PBE+D3 gives InGaSeTe [R3m, rhombohedral] an elastic constant C13 of 10.99 GPa, an elastic constant C33 of 35.12 GPa, an elastic constant C44 of 9.84 GPa and an isotropic Poisson ratio (VRH) of 0.254.
DFT (LDA) predicts that ZrMoCN [P3m1] has an elastic constant C13 of 176.5 GPa, an elastic constant C33 of 623.1 GPa and an elastic constant C44 of 147.7 GPa.
DFT-PBE gives Hf2CO [R-3m, rhombohedral] an elastic constant C13 of 125.7 GPa, an elastic constant C33 of 323.6 GPa, an elastic constant C44 of 112.2 GPa, an isotropic Poisson ratio (VRH) of 0.268, a polycrystalline longitudinal sound velocity of 5.248 km/s and a polycrystalline shear wave velocity of 2.957 km/s.
DFT-PBE predicts that CsRbI2 [R-3m, rhombohedral] has an elastic constant C13 of 7.10 GPa, an elastic constant C33 of 12.59 GPa and an elastic constant C44 of 6.80 GPa.
DFT-PBE gives GaBP2 [P3m1, trigonal] an elastic constant C13 of 35.72 GPa, an elastic constant C33 of 291.7 GPa, an elastic constant C44 of 65.34 GPa, an isotropic Poisson ratio (VRH) of 0.196, a Vickers hardness (empirical model) of 11.86 GPa and a polycrystalline longitudinal sound velocity of 7.508 km/s.
DFT-PBEsol gives AlVC2 [P6_3mc, hexagonal] an elastic constant C13 of 116.0 GPa, an elastic constant C33 of 176.3 GPa and an elastic constant C44 of 65.26 GPa.
DFT-PBEsol predicts that YScInN3 [I4mm, tetragonal] has an elastic constant C13 of 121.1 GPa, an elastic constant C33 of 276.2 GPa, an elastic constant C44 of 116.7 GPa, an isotropic Poisson ratio (VRH) of 0.242, a polycrystalline longitudinal sound velocity of 7.193 km/s and a polycrystalline shear wave velocity of 4.196 km/s.
DFT-PBEsol gives TaMoC2 [P-6m2, hexagonal] an elastic constant C13 of 165.1 GPa, an elastic constant C33 of 825.1 GPa, an elastic constant C44 of 174.3 GPa, an isotropic Poisson ratio (VRH) of 0.263, a polycrystalline longitudinal sound velocity of 7.118 km/s and a polycrystalline shear wave velocity of 4.038 km/s.
DFT-PBEsol predicts that TiNbCN [P4/mmm, tetragonal] has an elastic constant C13 of 124.4 GPa, an elastic constant C33 of 675.9 GPa and an elastic constant C44 of 168.7 GPa.
DFT-PBE gives Ga3BP4 [R3m, rhombohedral] an elastic constant C13 of 39.99 GPa, an elastic constant C33 of 206.0 GPa and an elastic constant C44 of 53.53 GPa.
rev-vdW-DF2 gives ScGeBiTe4 [R3m] an elastic constant C13 of 22.42 GPa, an elastic constant C33 of 54.23 GPa, an elastic constant C44 of 25.14 GPa and an isotropic Poisson ratio (VRH) of 0.241.
PBE+D3(BJ) gives BiSbSe2Te [R3m] an elastic constant C13 of 26.32 GPa, an elastic constant C33 of 47.81 GPa and an elastic constant C44 of 33.16 GPa.
DFT-PBE predicts that NiZnSe2 [R-3m, rhombohedral] has an elastic constant C13 of 60.33 GPa, an elastic constant C33 of 119.2 GPa, an elastic constant C44 of 24.42 GPa, an isotropic Poisson ratio (VRH) of 0.336, a polycrystalline longitudinal sound velocity of 4.285 km/s and a polycrystalline shear wave velocity of 2.129 km/s.
DFT (LDA) gives ScGe2SbTe5 [P3m1, trigonal] an elastic constant C13 of 30.56 GPa, an elastic constant C33 of 77.04 GPa and an elastic constant C44 of 38.49 GPa.
PBE+D3(BJ) gives InGaSe2 [R3m, rhombohedral] an elastic constant C13 of 12.71 GPa, an elastic constant C33 of 35.70 GPa and an elastic constant C44 of 10.49 GPa.
DFT-PBEsol gives GaAl4P3As2 [R3m, rhombohedral] an elastic constant C13 of 41.99 GPa, an elastic constant C33 of 155.9 GPa and an elastic constant C44 of 38.77 GPa.
DFT-PBEsol predicts that InGa4P5 [R3m, rhombohedral] has an elastic constant C13 of 39.99 GPa, an elastic constant C33 of 165.8 GPa, an elastic constant C44 of 41.42 GPa, an isotropic Poisson ratio (VRH) of 0.254, a Vickers hardness (empirical model) of 7.124 GPa and a polycrystalline longitudinal sound velocity of 5.757 km/s.